Simulation summary

With HSE, we obtain for the V_C-H_i complex in 3C-silicon carbide (space group #216) (3C polytype, charge 0, spin 1/2, about C2v symmetry, nucleus: C with 4 Si at 1.87 to 1.89 Å, 1.87 Å from the atom with the most spin, mean of 4 alike) a smallest-magnitude principal component of the carbon-13 HFC tensor of 5.67 MHz, an A(¹³C) principal value (second largest in magnitude) of 5.76 MHz, a largest-magnitude principal component of the carbon-13 HFC tensor of 11.9 MHz and a core-polarization contribution to the ¹³C isotropic hyperfine coupling constant of -1.38 MHz.